First-principles data

Q: What does ωB97X-D3(BJ) give for the AlF$_{3}$ + H$_{2}$O$_{2}$ → Al(OOH)F$_{2}$ + HF TS (protolysis, gas phase) (reaction path with spin multiplicity 1)?
A: The magnitude of the imaginary frequency is 105 cm-1 and the total Hirshfeld charge on the first reactant's atoms is -0.02 e.

Q: What does ωB97X-D3(BJ) give for the transition state of the gas-phase reaction MoH2Cp2 + Si(NH2)3 → MoHCp2 + SiH(NH2)3 (doublet path; second reactant: a molecular model of a K centre, which is a threefold Si with an unpaired electron; surface modeled: silicon nitride)?
A: The magnitude of the imaginary frequency is 415 cm-1, the Mo-Si distance (additional bond between the two reactants) is 2.98 Å, the Mo-Si Mayer bond order (additional bond between the two reactants) is 0.32, the total Hirshfeld charge on the first reactant's atoms is -0.06 e and the net spin population on the first reactant's atoms is 0.94.

Q: What does ωB97X-D3(BJ) give for the transition state of the gas-phase ligand metathesis of BCl$_{3}$ with Zn(C$_{2}$H$_{5}$)$_{2}$ yielding BCl$_{2}$CH$_{2}$CH$_{3}$ and Zn(C$_{2}$H$_{5}$)Cl (reaction path with spin multiplicity 1)?
A: The magnitude of the imaginary frequency is 281 cm-1, the Cl-Zn distance (additional bond between the two reactants) is 2.81 Å, the Cl-Zn Mayer bond order (additional bond between the two reactants) is 0.13 and the total Hirshfeld charge on the first reactant's atoms is -0.03 e.

Task: estimate the ωB97X-D3(BJ) result for the transition state of the gas-phase reaction SiCl(CH3)3 + cyclo[NHSiH2NHSiH2] → Si(CH3)3(cyclo[NSiH2NHSiH2]) + HCl (singlet path; second reactant: a molecular model of a silazane ring of two Si; surface modeled: silicon nitride).
Answer: magnitude of the imaginary frequency 116 cm-1 and total Hirshfeld charge on the first reactant's atoms -0.27 e

Task: estimate the ωB97X-D3(BJ) result for the oxidative addition (OA) saddle point of the gas-phase reaction RhCl(CO) + H$_{2}$O → RhH(OH)Cl(CO) (reaction path with spin multiplicity 1).
Answer: magnitude of the imaginary frequency 1014 cm-1 and total Hirshfeld charge on the first reactant's atoms 0.13 e

Q: What does ωB97X-D3(BJ) give for the transition state of the gas-phase protolysis MoO2Br2 + HN(CH3)2 → MoO2(N(CH3)2)Br + HBr (singlet path)?
A: The magnitude of the imaginary frequency is 658 cm-1 and the total Hirshfeld charge on the first reactant's atoms is -0.18 e.

Q: What does ωB97X-D3(BJ) give for the transition state for MoO$_{2}$Br$_{2}$ + cyclo[NHSiH$_{2}$NHSiH$_{2}$] → MoO$_{2}$(NHSiH$_{2}$NHSiH$_{2}$Br)Br in the gas phase (singlet path; second reactant: a molecular model of a silazane ring of two Si; surface modeled: silicon nitride)?
A: The magnitude of the imaginary frequency is 47 cm-1 and the total Hirshfeld charge on the first reactant's atoms is -0.01 e.

Q: What does ωB97X-D3(BJ) give for the transition state of the gas-phase reaction HfCl4 + Si(CH3)(OSiH3)3 → Hf(CH3)Cl3 + SiCl(OSiH3)3 (singlet path; second reactant: a molecular model of a methyl; surface modeled: a low-k organosilicate) (remark: another of the model's groups binds in the highest saddle, which may lie too low)?
A: The magnitude of the imaginary frequency is 144 cm-1, the Hf-Si distance (additional bond between the two reactants) is 2.93 Å, the Hf-Si Mayer bond order (additional bond between the two reactants) is 0.12, the Hf-O distance (additional bond between the two reactants) is 2.25 Å, the Hf-O Mayer bond order (additional bond between the two reactants) is 0.35 and the total Hirshfeld charge on the first reactant's atoms is -0.03 e.

Q: What does ωB97X-D3(BJ) give for the transition state of the gas-phase reaction Al(CH3)3 + SiF(OSiH3)3 → Al(CH3)2F + Si(CH3)(OSiH3)3 (singlet path; second reactant: a molecular model of a fluoride; surface modeled: silica)?
A: The magnitude of the imaginary frequency is 89 cm-1, the Al-Si distance (additional bond between the two reactants) is 2.78 Å, the Al-Si Mayer bond order (additional bond between the two reactants) is 0.13 and the total Hirshfeld charge on the first reactant's atoms is 0.08 e.

Q: What does ωB97X-D3(BJ) give for the transition state of the gas-phase reaction CoCp(CO)2 + Si(NH2)4 → Co(NH2)(CO)2 + Si(NH2)3(cyclo[CHCHCHCHCH]) (singlet path; second reactant: a molecular model of an amino group; surface modeled: silicon nitride) (remark: another of the model's groups binds in the highest saddle, which may lie too low)?
A: The magnitude of the imaginary frequency is 160 cm-1, the Co-N distance (additional bond between the two reactants) is 2.00 Å, the Co-N Mayer bond order (additional bond between the two reactants) is 0.57 and the total Hirshfeld charge on the first reactant's atoms is -0.28 e.

Task: estimate the ωB97X-D3(BJ) result for the transition structure for the gas-phase conversion of SiCl$_{3}$(CH$_{2}$CH$_{2}$CH$_{3}$) and SiH(OSiH$_{3}$)$_{3}$ into SiHCl$_{2}$(CH$_{2}$CH$_{2}$CH$_{3}$) and SiCl(OSiH$_{3}$)$_{3}$ (singlet path; second reactant: a molecular model of a hydride; surface modeled: silica).
Answer: magnitude of the imaginary frequency 160 cm-1, Si-Si distance (additional bond between the two reactants) 2.95 Å, Si-Si Mayer bond order (additional bond between the two reactants) 0.20 and total Hirshfeld charge on the first reactant's atoms 0.00 e

Q: What does ωB97X-D3(BJ) give for the transition state of the gas-phase protolysis WO2Cl2 + HCOOH → WO2(HCOO)Cl + HCl (singlet path)?
A: The magnitude of the imaginary frequency is 49 cm-1 and the total Hirshfeld charge on the first reactant's atoms is 0.06 e.

Q: What does ωB97X-D3(BJ) give for the transition state of the gas-phase oxidative addition Ru(CO)3 + CH3OH → RuH(CH3O)(CO)3 (singlet path)?
A: The magnitude of the imaginary frequency is 1286 cm-1 and the total Hirshfeld charge on the first reactant's atoms is 0.16 e.

Task: estimate the ωB97X-D3(BJ) result for the Ni(CH$_{2}$CHCH$_{2}$)$_{2}$ + N$_{2}$H$_{4}$ → Ni(CH$_{2}$CHCH$_{2}$)(NH$_{2}$NH) + CH$_{3}$CHCH$_{2}$ TS (protolysis, gas phase) (reaction path with spin multiplicity 1).
Answer: magnitude of the imaginary frequency 1210 cm-1 and total Hirshfeld charge on the first reactant's atoms 0.00 e

Q: What does ωB97X-D3(BJ) give for the first-order saddle point along the gas-phase silylation pathway from Al(CH$_{3}$)$_{3}$ + Si$_{2}$H$_{6}$ to Al(SiH$_{3}$)(CH$_{3}$)$_{2}$ + SiH$_{3}$CH$_{3}$ (reaction path with spin multiplicity 1)?
A: The magnitude of the imaginary frequency is 333 cm-1, the Al-Si distance (additional bond between the two reactants) is 2.61 Å, the Al-Si Mayer bond order (additional bond between the two reactants) is 0.32 and the total Hirshfeld charge on the first reactant's atoms is 0.01 e.

Task: estimate the ωB97X-D3(BJ) result for the transition state of the gas-phase protolysis WOCl4 + N2H4 → WO(NH2NH)Cl3 + HCl (singlet path).
Answer: magnitude of the imaginary frequency 701 cm-1 and total Hirshfeld charge on the first reactant's atoms -0.40 e

Task: estimate the ωB97X-D3(BJ) result for the transition state of the gas-phase reaction Hf(MeCp)2(CH3)2 + cyclo[NHSiH2NHSiH2] → Hf(cyclo[NSiH2NHSiH2])(MeCp)2(CH3) + CH4 (singlet path; second reactant: a molecular model of a silazane ring of two Si; surface modeled: silicon nitride).
Answer: magnitude of the imaginary frequency 1142 cm-1, Hf-H distance (additional bond between the two reactants) 2.14 Å, Hf-H Mayer bond order (additional bond between the two reactants) 0.23 and total Hirshfeld charge on the first reactant's atoms 0.09 e

Q: What does ωB97X-D3(BJ) give for the first-order saddle point along the gas-phase silylation pathway from SiH$_{3}$N(CH$_{3}$)$_{2}$ + SiH$_{4}$ to CH$_{3}$N(CH$_{3}$)SiH$_{2}$SiH$_{3}$ + H$_{2}$ (reaction path with spin multiplicity 1)?
A: The magnitude of the imaginary frequency is 1207 cm-1, the Si-H distance (additional bond between the two reactants) is 1.74 Å, the Si-H Mayer bond order (additional bond between the two reactants) is 0.20 and the total Hirshfeld charge on the first reactant's atoms is 0.01 e.

Task: estimate the ωB97X-D3(BJ) result for the transition state of the gas-phase protolysis Mo(N(CH3)2)4 + HCl → Mo(N(CH3)2)3Cl + HN(CH3)2 (reaction path with spin multiplicity 1).
Answer: magnitude of the imaginary frequency 107 cm-1 and total Hirshfeld charge on the first reactant's atoms -0.05 e

Q: What does ωB97X-D3(BJ) give for the transition state of the gas-phase ligand exchange IrCp(CO)2 + AlCl3 → IrCl(CO)2 + AlCpCl2 (singlet channel, step 2 out of 2)?
A: The magnitude of the imaginary frequency is 79 cm-1, the Ir-Cl distance (additional bond between the two reactants) is 2.56 Å, the Ir-Cl Mayer bond order (additional bond between the two reactants) is 0.31 and the total Hirshfeld charge on the first reactant's atoms is 0.03 e.

Q: What does ωB97X-D3(BJ) give for the transition state of the gas-phase oxidative addition MoCp2 + SiH4 → MoH(SiH3)Cp2 (reaction path with spin multiplicity 3)?
A: The magnitude of the imaginary frequency is 194 cm-1, the total Hirshfeld charge on the first reactant's atoms is 0.22 e and the net spin population on the first reactant's atoms is 1.84.

Task: estimate the ωB97X-D3(BJ) result for the transition state of the gas-phase oxidative addition RhCp(CO) + CH4 → RhH(CH3)Cp(CO) (singlet channel, step 2 out of 2).
Answer: magnitude of the imaginary frequency 844 cm-1 and total Hirshfeld charge on the first reactant's atoms 0.05 e

Q: What does ωB97X-D3(BJ) give for the transition state of the gas-phase reaction Si(CH3)3(N(CH3)2) + Si(OCH3)(OSiH3)3 → Si(CH3)3(OSi(OSiH3)3) + N(CH3)3 (singlet path; second reactant: a molecular model of a methoxy group; surface modeled: silica)?
A: The magnitude of the imaginary frequency is 669 cm-1 and the total Hirshfeld charge on the first reactant's atoms is 0.18 e.

Task: estimate the ωB97X-D3(BJ) result for the transition state of the gas-phase silylation Ga(CH3)3 + SiH4 → Ga(SiH3)(CH3)2 + CH4 (singlet path).
Answer: magnitude of the imaginary frequency 1395 cm-1, Ga-H distance (additional bond between the two reactants) 1.67 Å, Ga-H Mayer bond order (additional bond between the two reactants) 0.28 and total Hirshfeld charge on the first reactant's atoms 0.03 e

Q: What does ωB97X-D3(BJ) give for the transition state of the gas-phase reaction CH3C(O)OH + Si(NH2)4 → NH3 + Si(NH2)3(OC(O)(CH3)) (singlet path; second reactant: a molecular model of an amino group; surface modeled: silicon nitride)?
A: The magnitude of the imaginary frequency is 116 cm-1 and the total Hirshfeld charge on the first reactant's atoms is -0.26 e.

Q: What does ωB97X-D3(BJ) give for the transition state of the gas-phase reaction MoOF4 + B(OH)(OSiH3)2 → MoO(OB(OSiH3)2)F3 + HF (singlet path; second reactant: a molecular model of boron's hydroxyl; surface modeled: silica)?
A: The magnitude of the imaginary frequency is 698 cm-1 and the total Hirshfeld charge on the first reactant's atoms is -0.05 e.

Task: estimate the ωB97X-D3(BJ) result for the gas-phase abstraction TS for WOF$_{4}$ + H → WOF$_{3}$ + HF (via the spin-doublet route).
Answer: magnitude of the imaginary frequency 2359 cm-1, W-H distance (additional bond between the two reactants) 2.81 Å, W-H Mayer bond order (additional bond between the two reactants) 0.28, total Hirshfeld charge on the first reactant's atoms -0.09 e and net spin population on the first reactant's atoms 0.48

Q: What does ωB97X-D3(BJ) give for the WOF$_{4}$ + HI → WOF$_{3}$I + HF TS (protolysis, gas phase) (reaction path with spin multiplicity 1)?
A: The magnitude of the imaginary frequency is 591 cm-1 and the total Hirshfeld charge on the first reactant's atoms is 0.00 e.

Task: estimate the ωB97X-D3(BJ) result for the oxidative addition (OA) saddle point of the gas-phase reaction Pt(CH$_{3}$)$_{2}$(CO)$_{2}$ + NH$_{3}$ → PtH(CH$_{3}$)$_{2}$(NH$_{2}$)(CO)$_{2}$ (reaction path with spin multiplicity 1).
Answer: magnitude of the imaginary frequency 1354 cm-1 and total Hirshfeld charge on the first reactant's atoms 0.10 e

Task: estimate the ωB97X-D3(BJ) result for the transition state of the gas-phase reaction H2O + cyclo[NHSiH2NHSiH2] → NH2SiH2NHSiH2OH (singlet path; second reactant: a molecular model of a silazane ring of two Si; surface modeled: silicon nitride).
Answer: magnitude of the imaginary frequency 489 cm-1 and total Hirshfeld charge on the first reactant's atoms 0.17 e

Q: What does ωB97X-D3(BJ) give for the transition state of the gas-phase ligand exchange Cu(iPr-amd) + Al(CH3)3 → Cu(CH3) + Al(iPr-amd)(CH3)2 (singlet path, step 2 of 2; iPr-amd: N,N'-diisopropylacetamidinate)?
A: The magnitude of the imaginary frequency is 112 cm-1, the Cu-Al distance (additional bond between the two reactants) is 2.29 Å, the Cu-Al Mayer bond order (additional bond between the two reactants) is 0.30, the Cu-C distance (additional bond between the two reactants) is 2.16 Å, the Cu-C Mayer bond order (additional bond between the two reactants) is 0.39 and the total Hirshfeld charge on the first reactant's atoms is 0.29 e.

Q: What does ωB97X-D3(BJ) give for the first-order saddle point along the gas-phase silylation pathway from CuI + Si$_{2}$H$_{6}$ to Cu(SiH$_{3}$) + SiH$_{3}$I (reaction path with spin multiplicity 1)?
A: The magnitude of the imaginary frequency is 168 cm-1, the Cu-Si distance (additional bond between the two reactants) is 2.35 Å, the Cu-Si Mayer bond order (additional bond between the two reactants) is 0.56 and the total Hirshfeld charge on the first reactant's atoms is 0.14 e.